Al4Au3Sr2Si (#115); DFT (r2SCAN); spectral width of the hyperbolic regime: 0.00 eV; average interband ε₂ between 800 and 2500 nm: 38
InAu4Mg3 (#123); DFT (r2SCAN); ε2^inter(3 eV): 3.7; ε2^inter(5 eV): 2.6
MgRh4Zn2Sn (R-3m); DFT (r2SCAN); real part of the dielectric constant at a wavelength of 633 nm: -0.14; imaginary relative permittivity (2nk) at 633 nm: 17
NpSm3K3S8 (#166); r2SCAN+rVV10 (remark: 4f levels left out); E_hull: 15 meV atom⁻¹; ρ: 4.16 g/cc; total magnetic moment μ_tot excluding 4f electrons: 0.00 μB per formula unit
CrB-type NiB; DFT (r2SCAN); electron occupation of the 3d subshell per nickel atom: 8.7; band center ε_3d − EF of occupied Ni states: -3.04 eV; electron occupation of the 2p subshell per boron atom: 2.7; band center ε_2p − EF of occupied B states: -6.00 eV
Co2La2Te (#194); DFT (r2SCAN); L* (CIELAB colour): 72; CIELAB a* (+ red, − green): 1; CIELAB b*: 1; CIELAB chroma C*: 1
ZnSrGe (#187); DFT (r2SCAN); zz component of the Sr electric-field-gradient tensor in its principal axis system: -2.08 ×10²¹ V/m²; ηQ(Sr): 0.00; Sr quadrupolar coupling magnitude: 15.4 MHz; Sr NQR frequency ν_NQR (highest line): 2.56 MHz; zz component of the Zn electric-field-gradient tensor in its principal axis system: 8.98 ×10²¹ V/m²; ηQ(Zn): 0.00
NpIn2Ba3O9 (#164); r2SCAN+U; calculated smallest direct band-gap energy Eg,dir: 2.27 eV; calculated Eg (with SOC): 2.02 eV
Zr8Fe2Pd (C2/m); DFT (r2SCAN); largest sphere-integrated spin magnetisation: 0.99 μ_B
Ga7NiBa2 (#115); DFT (r2SCAN); spectral width of the hyperbolic regime: 0.00 eV; average interband ε₂ between 800 and 2500 nm: 33
IrLi5O5 (#12); DFT (r2SCAN); largest sphere-integrated spin magnetisation: 0.85 μ_B
C3H8N4O2 (#14); r2SCAN+rVV10 shifted to the HSE06 gap; photon energy at which the direct absorption coefficient reaches 1 μm⁻¹: 4.51 eV; calculated absorption onset relative to the band gap: 0.04 eV; photon energy at which the direct absorption coefficient reaches 10 μm⁻¹: 4.59 eV; α_dir(589 nm): 0.00 per μm; ideal solar cell efficiency for a 0.5 μm thick absorber with direct absorption only: 0.0 %
Ga3Zn3Zr2 (#47); DFT (r2SCAN); 450 nm reflectance: 56 %; 550 nm reflectance: 53 %; 633 nm reflectance: 48 %; 650 nm reflectance: 47 %
Ir2MgY3 (#123); DFT (r2SCAN); shear modulus G: 28.4 GPa; Young's modulus of elasticity: 75.5 GPa; Poisson coefficient: 0.33; ρ: 8.30 g/cc; incompressibility K: 68.9 GPa; A^U: 2.0
Nb3Sc2C4 (#12); DFT (r2SCAN); B0: 200 GPa
MoHfSr2O6 (#14); r2SCAN+U; Curie–Weiss θ: -16 K
MgBa3Ge2 (#72); r2SCAN shifted to the HSE06 gap; calculated absorption onset relative to the band gap: 0.25 eV; photon energy at which the direct absorption coefficient reaches 10 μm⁻¹: 1.19 eV; α_dir(589 nm): 68 per μm; ideal solar cell efficiency for a 0.5 μm thick absorber with direct absorption only: 11.0 %
Ba2MgAl2Sb4 (C2/m); r2SCAN+rVV10; C11: 55.3 GPa; C12: 15.1 GPa; C13: 25.5 GPa; C22: 94.4 GPa; C23: 25.6 GPa; C33: 76.5 GPa
Pm2LaRb3Te6 (#12); r2SCAN+rVV10 shifted to the HSE06 gap; long-wavelength refractive index: 2.46; high-frequency relative permittivity: 6.03; refractive index at 589 nm: 2.76; long-wavelength refractive-index anisotropy: 0.159; double refraction for 589 nm light: 0.287; photon energy at which the direct absorption coefficient reaches 1 μm⁻¹: 2.69 eV
MgHg2 (I4/mmm); DFT (r2SCAN); unscreened intraband plasma energy: 6.90 eV; lowest bare plasma energy over all polarisations: 5.84 eV; lowest plasmon energy: 7.88 eV; plasmonic FOM (−Re ε/Im ε) at 633 nm: 1.0; solar-weighted absorptance of an optically thick sample: 22 %; T_vis of a 10 nm film: 15 %
C6H14Cl2FeNO5 (#2); r2SCAN+rVV10; E_hull: 121 meV atom⁻¹; cohesive energy (E_coh): 4.29 eV atom⁻¹; ρ: 1.73 g/cc
Li6TeO6 (#148); DFT (r2SCAN); shortest Te–O distance: 1.93 angstrom; shortest Li–O distance: 1.94 angstrom
MgCuBaSe3 (#63); DFT (r2SCAN); electron occupation of the 5p subshell per barium atom: 6.0; band center ε_5p − EF of occupied Ba states: -12.62 eV; electron occupation of the 3d subshell per copper atom: 9.6; band center ε_3d − EF of occupied Cu states: -2.25 eV; electron occupation of the 4p subshell per selenium atom: 5.2; band center ε_4p − EF of occupied Se states: -2.17 eV
Ga2RhTi5 (#139); DFT (r2SCAN); shear modulus G: 54.5 GPa; Young's modulus of elasticity: 144 GPa; Poisson coefficient: 0.33; ρ: 6.43 g/cc; incompressibility K: 137 GPa; A^U: 0.59
SnAg3Pd4 (#139); DFT (r2SCAN); shortest Pd–Ag distance: 2.75 angstrom; shortest Pd–Sn distance: 2.75 angstrom
Pd3Ca5 (#140); DFT (r2SCAN); free-carrier plasma frequency: 2.44 eV; rms electron group velocity at EF: 3.42 ×10⁵ m/s; bulk resistivity × electron mean free path: 31.6 ×10⁻¹⁶ Ω m²; ωp,min: 2.21 eV; maximum Drude plasma frequency: 2.85 eV; figure of merit ρλ along the optimal transport axis: 24.3 ×10⁻¹⁶ Ω m²
Mn6O7F5 (#1); r2SCAN+U shifted to the HSE06 gap; long-wavelength refractive index: 2.17; high-frequency relative permittivity: 4.69; refractive index at 589 nm: 2.39; long-wavelength refractive-index anisotropy: 0.287; double refraction for 589 nm light: 0.345; photon energy at which the direct absorption coefficient reaches 1 μm⁻¹: 2.21 eV
Co6Fe5Ge (#71); DFT (r2SCAN); E_f: -0.21 eV atom⁻¹
Heusler InAu2La; DFT (r2SCAN); average Bader charge of La: 1.61 e; average Bader charge of Au: -0.97 e; average Bader charge of In: 0.33 e
NpInMgCl6 (#163); r2SCAN+U; electron occupation of the 3p subshell per chlorine atom: 5.5; Cl 3p-band center vs. VBM (occupied states): -3.15 eV
SnGa2Ba3O8 (#164); DFT (r2SCAN); C11: 192 GPa; C12: 63.6 GPa; C13: 50.0 GPa; C33: 240 GPa; C44: 39.1 GPa; C14: -5.2 GPa
PtPd12Mn3 (#123); DFT (r2SCAN); mean Bader atomic volume of manganese: 10.8 Å³; mean Bader atomic volume of palladium: 15.7 Å³; mean Bader atomic volume of platinum: 17.1 Å³